Computed values

## CHCHCC(ads) on Mo(111)
rev-vdW-DF2 results
nearest-neighbour C_ads–Mo_surf distance: 2.07 Å
maximum C-C bond length within the adsorbate: 1.47 Å
carbon–hydrogen bond length in the adsorbate: 1.10 Å